Simulation summary

- NaAlI4 (#82): r2SCAN+rVV10 mean refractive index change per unit pressure 105.85 10⁻³ per GPa, maximum M2 (longitudinal acoustic mode) 236 10⁻¹⁵ s³/kg, largest Brillouin scattering figure of merit n⁷p²/ρv 945.5 10⁻⁹ m² s/kg
- RbCu3Br2Cl2 (C2): DFT-r2SCAN mean refractive index change per unit pressure 67.89 10⁻³ per GPa, maximum M2 (longitudinal acoustic mode) 109.73 10⁻¹⁵ s³/kg, largest Brillouin scattering figure of merit n⁷p²/ρv 1005 10⁻⁹ m² s/kg
- NaLiTe (#62): r2SCAN+rVV10 mean refractive index change per unit pressure 9.29 10⁻³ per GPa, max. stress optical coefficient (SOC) 13.2 per TPa, maximum M2 (longitudinal acoustic mode) 3.71 10⁻¹⁵ s³/kg, largest Brillouin scattering figure of merit n⁷p²/ρv 120 10⁻⁹ m² s/kg
- Cs3AuTe2 (#15): r2SCAN+rVV10 mean refractive index change per unit pressure 56.00 10⁻³ per GPa, maximum M2 (longitudinal acoustic mode) 91.5 10⁻¹⁵ s³/kg, largest Brillouin scattering figure of merit n⁷p²/ρv 787.9 10⁻⁹ m² s/kg
- Ba5CaC12O12N12 (P-1): r2SCAN+rVV10 mean refractive index change per unit pressure 13.10 10⁻³ per GPa, max. stress optical coefficient (SOC) 20.8 per TPa, maximum M2 (longitudinal acoustic mode) 9.21 10⁻¹⁵ s³/kg, largest Brillouin scattering figure of merit n⁷p²/ρv 287 10⁻⁹ m² s/kg
- Ba2CaTeO6 (Fm-3m): r2SCAN+rVV10 mean refractive index change per unit pressure 1.32 10⁻³ per GPa, max. stress optical coefficient (SOC) 0.5 per TPa, maximum M2 (longitudinal acoustic mode) 0.12 10⁻¹⁵ s³/kg, largest Brillouin scattering figure of merit n⁷p²/ρv 8.4 10⁻⁹ m² s/kg
- Ba2ScSbO6 (#225): DFT-PBE mean refractive index change per unit pressure -1.68 10⁻³ per GPa, max. stress optical coefficient (SOC) 3.13 per TPa, maximum M2 (longitudinal acoustic mode) 0.81 10⁻¹⁵ s³/kg, largest Brillouin scattering figure of merit n⁷p²/ρv 21.4 10⁻⁹ m² s/kg
- LiInGeS4 (I-4): r2SCAN+rVV10 mean refractive index change per unit pressure 22.36 10⁻³ per GPa, max. stress optical coefficient (SOC) 62.7 per TPa, maximum M2 (longitudinal acoustic mode) 22.01 10⁻¹⁵ s³/kg, largest Brillouin scattering figure of merit n⁷p²/ρv 641 10⁻⁹ m² s/kg
- KTlWO4 (#2): DFT-r2SCAN mean refractive index change per unit pressure 32.78 10⁻³ per GPa, max. stress optical coefficient (SOC) 43.06 per TPa, maximum M2 (longitudinal acoustic mode) 84.28 10⁻¹⁵ s³/kg, largest Brillouin scattering figure of merit n⁷p²/ρv 437.5 10⁻⁹ m² s/kg
- LiYS2 (#166): r2SCAN+rVV10 mean refractive index change per unit pressure 17.12 10⁻³ per GPa, max. stress optical coefficient (SOC) 5.61 per TPa, maximum M2 (longitudinal acoustic mode) 19.24 10⁻¹⁵ s³/kg, largest Brillouin scattering figure of merit n⁷p²/ρv 526 10⁻⁹ m² s/kg
- LaVO4 (#14): r2SCAN+rVV10 mean refractive index change per unit pressure 5.30 10⁻³ per GPa, max. stress optical coefficient (SOC) 8.76 per TPa, maximum M2 (longitudinal acoustic mode) 5.43 10⁻¹⁵ s³/kg, largest Brillouin scattering figure of merit n⁷p²/ρv 228 10⁻⁹ m² s/kg
- tetragonal scheelite BiVO4 (I41/a): r2SCAN+rVV10 mean refractive index change per unit pressure 6.29 10⁻³ per GPa, max. stress optical coefficient (SOC) 21.11 per TPa, maximum M2 (longitudinal acoustic mode) 7.40 10⁻¹⁵ s³/kg, largest Brillouin scattering figure of merit n⁷p²/ρv 536.5 10⁻⁹ m² s/kg
- LiZnPO4 (#146): r2SCAN+rVV10 mean refractive index change per unit pressure 2.16 10⁻³ per GPa, max. stress optical coefficient (SOC) 5.56 per TPa, maximum M2 (longitudinal acoustic mode) 0.47 10⁻¹⁵ s³/kg, largest Brillouin scattering figure of merit n⁷p²/ρv 28.0 10⁻⁹ m² s/kg
- CaPbTi2O6 (#26): r2SCAN+rVV10 mean refractive index change per unit pressure 9.57 10⁻³ per GPa, max. stress optical coefficient (SOC) 23.3 per TPa, maximum M2 (longitudinal acoustic mode) 25.14 10⁻¹⁵ s³/kg, largest Brillouin scattering figure of merit n⁷p²/ρv 1045.6 10⁻⁹ m² s/kg
- K2SiTe3 (P-1): r2SCAN+rVV10 mean refractive index change per unit pressure 94.66 10⁻³ per GPa, max. stress optical coefficient (SOC) 124.91 per TPa, maximum M2 (longitudinal acoustic mode) 380.31 10⁻¹⁵ s³/kg, largest Brillouin scattering figure of merit n⁷p²/ρv 2600 10⁻⁹ m² s/kg
- KP7 (#11): r2SCAN+rVV10 mean refractive index change per unit pressure 142.35 10⁻³ per GPa, max. stress optical coefficient (SOC) 211.71 per TPa, maximum M2 (longitudinal acoustic mode) 637.5 10⁻¹⁵ s³/kg, largest Brillouin scattering figure of merit n⁷p²/ρv 7671.7 10⁻⁹ m² s/kg